Calculated properties

WSSe/WSSe bilayer whose lower layer has its S side up and upper layer its S side down (Se-W-S then S-W-Se from the bottom), sliding from AbA BcB to AbA CaC, 2 GPa out-of-plane compression, bottom-to-top site notation, anions capitalized / rev-vdW-DF2 (remark: the same calculation in r2SCAN+rVV10 missed its lab check; sensitive to the choice of valence shells) / shear soliton width (Frenkel-Kontorova model) 3.07 nm
R-type H-WTe₂ homobilayer undergoing interlayer translation from AbA BcB to AbA CaC registry, registry given bottom first, anions in caps / optB86b-vdW (remark: the same calculation in r2SCAN+rVV10 missed its lab check; sensitive to the choice of valence shells) / shear soliton width (Frenkel-Kontorova model) 3.62 nm
MoGe₂N₄ homobilayer, layers parallel, sliding from AbBcBbA BcCaCcB into AbBcBbA CaAbAaC stacking, registry given bottom first, anions in caps / LDA (remark: the same calculation in r2SCAN+rVV10 missed its lab check) / shear soliton width (Frenkel-Kontorova model) 6.32 nm